Calculations on Zr4PtSi in P4/mcc, #124 with GGA-PBEsol yield an average DOS within approximately ±0.4 eV of the Fermi level of 1.004 states/eV per atom.
With vdW-DF-cx, we obtain for La4CoSb2 in Cmmm an average DOS within approximately ±0.4 eV of the Fermi level of 0.681 states/eV per atom.
Calculations on Sn substituting for Al in Nb6PtAl in Pm-3 (1 in 4) with r²SCAN yield an average DOS within approximately ±0.4 eV of the Fermi level of 1.103 states/eV per atom.
With optB88-vdW, we obtain for Ag substituting for Mg (next to 3 Mg, 1 Pd and 3 Rh) in Mg6Rh2Pd in P-3m1 (1 in 24) an average DOS within approximately ±0.4 eV of the Fermi level of 0.328 states/eV per atom.
With TASK, we obtain for LaAuAl in Imm2, #44 an average DOS within approximately ±0.4 eV of the Fermi level of 0.460 states/eV per atom.
With r²SCAN, we obtain for an As_O center (5-fold site) in LaFeO3 in Pnma, #62 (sublattice concentration 1/24) an average DOS within approximately ±0.4 eV of the Fermi level of 0.152 states/eV per atom, a spin polarization around the Fermi energy of -27.27 %, a net spin magnetisation per cell of 38.77 Bohr magnetons and a max. atomic spin moment ms of 4.044 Bohr magnetons.
With N12, we obtain for a La_Sc center (site 2 of 5) in Mg3Sc12Zr in P4/mmm, #123 (sublattice concentration 1/24) an average DOS within approximately ±0.4 eV of the Fermi level of 1.668 states/eV per atom.
With mBEEF, we obtain for a V_Al^0 center (site 2 of 2) in TiRu4Al3 in I4/mmm, #139 (32-atom supercell) an average DOS within approximately ±0.4 eV of the Fermi level of 0.743 states/eV per atom.